DFT results

Crystal	System	Theory	Remark	O 1s binding energy shift in the initial-state approximation, relative to the O mean in the pristine film [eV]	Initial-state O 1s core-level binding energy shift relative to the same atom in the defect-free structure [eV]
amorphous InGaZnO4 of low density (4.75 g/cm³)	O atom (bonded to 1 In and 2 Ga; 3.32 Å from the defect) at an O vacancy (charge +2; the missing O was bonded to 3 In and 1 Ga; nearest metals In at 2.4 Å, In at 2.6 Å, Ga at 2.7 Å, In at 3.0 Å and Zn at 3.6 Å)	r²SCAN	not checked against measurements; a learned potential made the glass; the structure isn't a minimum in HSE06; includes a lasting rearrangement of the glass; without the cell's charged background, about 0.2 eV higher per unit of positive charge; with the core hole its sign may differ	-0.10	0.08